Crystal; Theory; Interfacial energy γ [J/m2]
HfB2 in contact with GaAs(100); r²SCAN; 1.66
Y3Si5 in contact with Ge(100); r²SCAN; -0.0161
HfSi in contact with Ga2AsP(001); r²SCAN; 0.873
Bi in contact with AlGaAs2(001); r²SCAN; 0.698